First-principles data

* Nb2CrFe (space group Fm-3m): MACE-MPA-0 (machine-learned potential) wavenumber of the lowest-lying optical phonon at the Brillouin zone centre (negative if imaginary) 216.9 cm^-1
* tin(IV) sulfide (SnS2) (space group R-3m), +0.8% biaxial strain in the (0001) plane: HSE06+D3(BJ) wavenumber of the lowest-lying optical phonon at the Brillouin zone centre (negative if imaginary) 28.28 cm^-1
* CsKPdCl4 (space group Pmmm), -3% biaxial strain in the (001) plane: r²SCAN wavenumber of the lowest-lying optical phonon at the Brillouin zone centre (negative if imaginary) 56.35 cm^-1, average electronic part of the relative permittivity 2.668, polarization-averaged long-wavelength refractive index 1.633
* SrPb2O2F2 (space group C2/m): rVV10 wavenumber of the lowest-lying optical phonon at the Brillouin zone centre (negative if imaginary) 35.27 cm^-1
* PtS (space group P42/mmc), -0.5% uniaxial strain along [100]: PBEsol0+SOC wavenumber of the lowest-lying optical phonon at the Brillouin zone centre (negative if imaginary) 115.6 cm^-1
* AgTaCl6 (space group R-3), +1.5% biaxial strain in the (0001) plane: BEEF-vdW wavenumber of the lowest-lying optical phonon at the Brillouin zone centre (negative if imaginary) 23.46 cm^-1
* Cd2Zn3O5 (space group R3m): PBEsol wavenumber of the lowest-lying optical phonon at the Brillouin zone centre (negative if imaginary) 28.92 cm^-1
* Yb2BiTe (space group R-3m): HSE06 wavenumber of the lowest-lying optical phonon at the Brillouin zone centre (negative if imaginary) 65.74 cm^-1
* AcAgOTe (space group P4/nmm): HSE06 wavenumber of the lowest-lying optical phonon at the Brillouin zone centre (negative if imaginary) 45.59 cm^-1
* Na2ScPS4 (space group P2/m): r²SCAN wavenumber of the lowest-lying optical phonon at the Brillouin zone centre (negative if imaginary) -221.0 cm^-1, average electronic part of the relative permittivity 8.194, polarization-averaged long-wavelength refractive index 2.862
* CoPt2 (space group Immm): r²SCAN wavenumber of the lowest-lying optical phonon at the Brillouin zone centre (negative if imaginary) 103.4 cm^-1
* Mg3Zr2 (space group R-3m), +2% biaxial strain in the (0001) plane: HSE06 wavenumber of the lowest-lying optical phonon at the Brillouin zone centre (negative if imaginary) 65.22 cm^-1
* CsCdYF6 (space group P312), on the lattice of RbCdYF6: HSE06 wavenumber of the lowest-lying optical phonon at the Brillouin zone centre (negative if imaginary) 50.69 cm^-1
* Ti2WMoC4 (space group P2/m): PET-MAD-S 1.6 (machine-learned potential) wavenumber of the lowest-lying optical phonon at the Brillouin zone centre (negative if imaginary) -150.7 cm^-1
* A15 trichromium silicide, -3.6% biaxial strain in the (110) plane: PBEsol wavenumber of the lowest-lying optical phonon at the Brillouin zone centre (negative if imaginary) 218.3 cm^-1
* Zr3AgZn2 (space group P4/mmm): HSE06 wavenumber of the lowest-lying optical phonon at the Brillouin zone centre (negative if imaginary) 82.78 cm^-1